gaseous Ti(OMe)3(OtBu); PBE0-D3(BJ); Ti-O bond distance, center to ligand 1.790 Å; q_IAO of the central Ti 1.50 e; Bader charge of the central Ti atom 2.32 e